DFT results

freestanding (010)-oriented HfO2 thin film 6 cation layers thick, cut from the ferroelectric orthorhombic Pca2_1 phase, polar axis c, 2×1 cell, bare, 2 Al for Hf and 1 O vacancy per 53 Å² cell, dopants in the middle layers
functional: r²SCAN+rVV10
remark: not checked against measurements; the doped film is only metastable; its sign can depend on which middle layer the dopants took
vacuum-level offset relative to its undoped value (high-E_vac face minus low-E_vac face, labelled prior to doping): 0.25 eV

freestanding (001)-oriented ZrO2 thin film 6 cation layers thick, cut from the ferroelectric orthorhombic Pca2_1 phase, polar direction c, 1×2 lateral cell, positive face capped with 2 OH⁻ and negative face with 2 H⁺, 2 Nd atoms on the Zr sublattice and 1 vacant O site per 53 Å² cell, dopants confined to the outermost cation layer of the negative-polarity face
functional: PBEsol on r²SCAN+rVV10 geometries
remark: not checked against measurements; sensitive to the arrangement of H
dopant-induced shift in the vacuum-level step ΔE_vac (P+ surface minus P− surface): -0.19 eV

free-standing (001) slab of monoclinic (P21/c) Hf0.5Zr0.5O2 with 6 cation layers, Hf and Zr in alternate planes, 2×1 cell, bare, doped with 1 N for O and 1 F for O per 53 Å² cell, dopants in the middle layers
functional: r²SCAN on r²SCAN+rVV10 geometries
remark: not checked against measurements; its sign can depend on which middle layer the dopants took
vacuum-level offset relative to its undoped value (high-E_vac face minus low-E_vac face, labelled prior to doping): 0.42 eV

a free-standing (0001) film of 7 cation layers cut from wurtzite (P63mc) AlN, 2×2 cell, with 3 × (OH⁻ added on the positive face and H⁺ added on the negative face), doped with 1 Y for Al per 33 Å² cell, dopants in the outermost cation layer at the polarization's negative face
functional: r²SCAN on r²SCAN+rVV10 geometries
remark: not checked against measurements; includes a lasting rearrangement of the host; sensitive to the arrangement of H
dopant-induced shift in the vacuum-level step ΔE_vac (P+ surface minus P− surface): 1.99 eV

freestanding (111)-oriented HfO2 thin film 6 cation layers thick, cut from the ferroelectric orthorhombic Pca2_1 phase, P along c, 1 × (+OH⁻ positive face, +H⁺ negative face), 2 Gd-for-Hf substitution and 1 V_O per 45 Å² surface cell, dopants in the first cation layer at the P-head face
functional: r²SCAN on r²SCAN+rVV10 geometries
remark: not checked against measurements; includes a lasting rearrangement of the host; sensitive to the arrangement of H
dopant-induced shift in the vacuum-level step ΔE_vac (P+ surface minus P− surface): -0.91 eV

a free-standing (001) film of 6 cation layers cut from polar orthorhombic (Pca21) ZrO2, polar axis c, 1×2 cell, with 2 × (OH⁻ added on the positive face and H⁺ added on the negative face), doped with 2 Dy for Zr and 1 O vacancy per 53 Å² cell, dopants in the middle layers
functional: PBEsol on r²SCAN+rVV10 geometries
remark: not checked against measurements; the doped film is only metastable; includes a rearrangement of a face; sensitive to the arrangement of H; its sign can depend on which middle layer the dopants took
dopant-induced shift in the vacuum-level step ΔE_vac (P+ surface minus P− surface): -1.33 eV

freestanding (001)-oriented ZrO2 thin film 6 cation layers thick, cut from the ferroelectric orthorhombic Pca2_1 phase, c-axis polarization, 1×2 cell (53 Å²) containing 1 O vacancy and 2 Sc in place of Zr, the dopants in the outermost cation plane on the P+ side, with 2 OH⁻ adsorbed on P+ and 2 H⁺ on P−
functional: PBEsol on r²SCAN+rVV10 geometries
remark: not checked against measurements; includes a lasting rearrangement of the host; sensitive to the arrangement of H
dopant-induced shift in the vacuum-level step ΔE_vac (P+ surface minus P− surface): 0.08 eV

freestanding (111)-oriented ZrO2 thin film 6 cation layers thick, cut from the ferroelectric orthorhombic Pca2_1 phase, P along c, 1 × (+OH⁻ positive face, +H⁺ negative face), 1 Sr-for-Zr substitution and 1 V_O per 46 Å² surface cell, dopants in the first cation layer at the P-head face
functional: LDA on r²SCAN+rVV10 geometries
remark: not checked against measurements; includes a lasting rearrangement of the host; sensitive to the arrangement of H
dopant-induced shift in the vacuum-level step ΔE_vac (P+ surface minus P− surface): -0.84 eV